Computed values

HSE06 run on C substituting for Si close to the interface between SiO2 and 4H-SiC(1-100), layer: amorphous SiO2, distance from interface 1: 5.8 Å, bonded atoms: 4 O (remark: one site in one model) finished: total spin moment in charge state 0 = 0.00 μB, C–O bond length, the shortest bond of the C atom, in charge state 0 = 1.197 Å, IAO atomic charge of C for the defect in charge state 0 = 0.75 e
HSE06 run on O interstitial near the amorphous SiO2/amorphous InGaZnO4 interface, position 5.1 Å into a-InGaZnO4 from interface 1, 1 O nearest neighbours at charge +2, 1 Ga + 1 In + 1 Zn nearest neighbours at charge 0 (remark: one site in one model; its depth differs with its charge) finished: total spin moment in charge state +2 = 2 μB, nearest-neighbor distance of the O atom, to O, charge state +2 = 1.189 Å, IAO atomic charge of O for the defect in charge state +2 = 0.00 e, largest Hirshfeld atomic magnetic moment, on O, in charge state +2 = 1.04 μB